First-principles data

NiAgGa4 (space group P4/mmm) by r2SCAN -> average volume per atom 16.8 Å3/atom